Computed values

Q: What does DFT (PBEsol) give for 2H-gallium arsenide (-2.4% uniaxial strain along [1-100], other dimensions held)?
A: The strain energy is 5.673 meV atom⁻¹ and the applied uniaxial stress (σ > 0 for tension) is -3.296 GPa.

Task: estimate the PET-OMat-S (machine-learned potential) result for SnGe₂Si (Cm) (+1.5% uniaxial strain along [100]).
Answer: strain energy 1.801 meV atom⁻¹ and applied uniaxial stress (σ > 0 for tension) 1.518 GPa

Task: estimate the MACE-MPA-0 (machine-learned potential) result for FeNdSi (P4/nmm) (-1.5% biaxial strain in the (001) plane).
Answer: strain energy 3.990 meV atom⁻¹ and avg. in-plane stress (+ = tension) -2.208 GPa

Task: estimate the MACE-MPA-0 (machine-learned potential) result for CdPb₃Se₂Te₂ (R3m) (+0.75% shear strain between [11-20] and [1-100]).
Answer: strain energy 0.066 meV atom⁻¹ and σ_shear 0.090 GPa

Q: What does SevenNet-0 (machine-learned potential) give for ZnAuP₃ (C2/m) (+3% uniaxial strain along [100])?
A: The strain energy is 2.990 meV atom⁻¹ and the applied uniaxial stress (σ > 0 for tension) is 1.714 GPa.

Q: What does PET-MAD-S 1.6 (machine-learned potential) give for MoW₄NbC₆ (P-6m2) (-1% biaxial strain in the (0001) plane)?
A: The strain energy is 4.430 meV atom⁻¹ and the avg. in-plane stress (+ = tension) is -6.672 GPa.

Task: estimate the DFT (PBEsol) result for TaNO (C2/m) (+2.25% uniaxial strain along [010]).
Answer: strain energy 6.309 meV atom⁻¹ and applied uniaxial stress (σ > 0 for tension) 6.886 GPa

Q: What does r2SCAN meta-GGA give for a two-dimensional (2D) nanosheet of ZrHfS₄ (-3% biaxial strain in its plane) (remark: doubtful)?
A: The strain energy is 24.19 meV atom⁻¹.

Q: What does PET-OMat-S (machine-learned potential) give for Zn₂Mg₆CN (P4/mmm) (+1.6% biaxial strain in the (100) plane)?
A: The strain energy is 3.413 meV atom⁻¹ and the avg. in-plane stress (+ = tension) is 2.011 GPa.

Task: estimate the EAM (force field) result for ZrCu (Cm) (+1% biaxial strain in the (100) plane) (remark: doubtful: it relaxed to a cell whose proportions differ from the given one's by over 8%).
Answer: strain energy 1.793 meV atom⁻¹ and avg. in-plane stress (+ = tension) 1.592 GPa

Q: What does SevenNet-0 (machine-learned potential) give for GaAlN2 (P3m1) (+2% biaxial strain in the (11-20) plane)?
A: The strain energy is 9.613 meV atom⁻¹ and the avg. in-plane stress (+ = tension) is 6.832 GPa.

Task: estimate the rev-vdW-DF2 result for β-SnS (Cmcm) (-1.6% uniaxial strain along [001]).
Answer: strain energy 1.314 meV atom⁻¹ and applied uniaxial stress (σ > 0 for tension) -1.058 GPa

Task: estimate the DFT (PBE) result for a two-dimensional (2D) nanosheet of tin monoxide (+2.25% uniaxial strain in its plane, at right angles to a shortest lattice vector).
Answer: strain energy -0.115 meV atom⁻¹ and 2D uniaxial stress σ (positive in tension) -0.052 N/m

Task: estimate the rigid-ion Morse (force field) result for Al2SnO5 (Cmcm) (+1.6% biaxial strain in the (001) plane).
Answer: strain energy 5.752 meV atom⁻¹ and avg. in-plane stress (+ = tension) 5.236 GPa

Task: estimate the DFT (PBE) result for sodium hydride (Fm-3m) (-0.75% biaxial strain in the (001) plane).
Answer: strain energy 0.316 meV atom⁻¹ and avg. in-plane stress (+ = tension) -0.502 GPa

Task: estimate the WC result for Cs2SnI6 (Fm-3m) (-2% uniaxial strain along [111]).
Answer: strain energy 1.519 meV atom⁻¹ and applied uniaxial stress (σ > 0 for tension) -0.613 GPa

Task: estimate the MACE-MPA-0 (machine-learned potential) result for AgAuSn (I4/mmm) (+1.5% uniaxial strain along [110]).
Answer: strain energy 0.877 meV atom⁻¹ and applied uniaxial stress (σ > 0 for tension) 0.865 GPa

Task: estimate the r2SCAN meta-GGA result for Cu2ZnSnS3Se (P1) (+2.4% uniaxial strain along [010]).
Answer: strain energy 1.969 meV atom⁻¹ and applied uniaxial stress (σ > 0 for tension) 1.282 GPa

Q: What does MACE-MPA-0 (machine-learned potential) give for Mo₃Nb₂ (C2/m) (+1% uniaxial strain along [100])?
A: The strain energy is 0.772 meV atom⁻¹ and the applied uniaxial stress (σ > 0 for tension) is 1.469 GPa.

Q: What does PET-OMAD-S (machine-learned potential) give for β-Sn (I41/amd) (-1.6% uniaxial strain along [110])?
A: The strain energy is 1.210 meV atom⁻¹ and the applied uniaxial stress (σ > 0 for tension) is -0.925 GPa.

Q: What does DFT (PBEsol) give for ZrTiO4 (Cmmm) (+4.5% shear strain between [100] and [010])?
A: The strain energy is 2.990 meV atom⁻¹ and the σ_shear is 1.866 GPa.

Task: estimate the PET-OMat-S+D3(BJ) (machine-learned potential) result for MoWSe₄ (P-6m2) (+1.6% biaxial strain in the (0001) plane).
Answer: strain energy 6.750 meV atom⁻¹ and avg. in-plane stress (+ = tension) 3.331 GPa

Q: What does SevenNet-l3i5 (machine-learned potential) give for Ta2Nb4C3 (P-3m1) (+1.5% uniaxial strain along [1-100], other dimensions held)?
A: The strain energy is 3.127 meV atom⁻¹ and the applied uniaxial stress (σ > 0 for tension) is 4.619 GPa.

Q: What does DFT (PBE) give for cubic BaZrO3 (Pm-3m) (+2% biaxial strain in the (110) plane)?
A: The strain energy is 10.71 meV atom⁻¹ and the avg. in-plane stress (+ = tension) is 5.443 GPa.

Task: estimate the PET-OMAD-S (machine-learned potential) result for ZnCuTi₂Si₄ (P-4m2) (+1.2% biaxial strain in the (110) plane).
Answer: strain energy 3.232 meV atom⁻¹ and avg. in-plane stress (+ = tension) 3.074 GPa

Task: estimate the DFT (PBE) result for GeSi₃ (R3m) (+3% biaxial strain in the (0001) plane).
Answer: strain energy 22.02 meV atom⁻¹ and avg. in-plane stress (+ = tension) 5.250 GPa

Q: What does EAM (force field) give for FePd6Au (P4/mmm) (+0.5% biaxial strain in the (110) plane)?
A: The strain energy is 0.567 meV atom⁻¹ and the avg. in-plane stress (+ = tension) is 1.236 GPa.

Q: What does PET-OMAD-S+D3(BJ) (machine-learned potential) give for ZnK₄P₂ (C222₁) (+4.5% biaxial strain in the (001) plane, other dimensions held)?
A: The strain energy is 17.57 meV atom⁻¹ and the avg. in-plane stress (+ = tension) is 1.962 GPa.

Q: What does rigid-ion Morse (force field) give for argutite (germanium dioxide) (+1% biaxial strain in the (100) plane)?
A: The strain energy is 3.053 meV atom⁻¹ and the avg. in-plane stress (+ = tension) is 5.157 GPa.

Q: What does DFT-LDA give for indium sulfide (R-3m) (+2% uniaxial strain along [1-100], other dimensions held)?
A: The strain energy is 3.231 meV atom⁻¹ and the applied uniaxial stress (σ > 0 for tension) is 2.383 GPa.

Q: What does MEAM (force field) give for L12 Pt₃Ti (Pm-3m) (-1.2% biaxial strain in the (001) plane)?
A: The strain energy is 3.911 meV atom⁻¹ and the avg. in-plane stress (+ = tension) is -3.504 GPa.

Task: estimate the PET-MAD-S 1.6 (machine-learned potential) result for Ca₂SrF₆ (I4/mmm) (+2% biaxial strain in the (001) plane, other dimensions held).
Answer: strain energy 6.734 meV atom⁻¹ and avg. in-plane stress (+ = tension) 3.602 GPa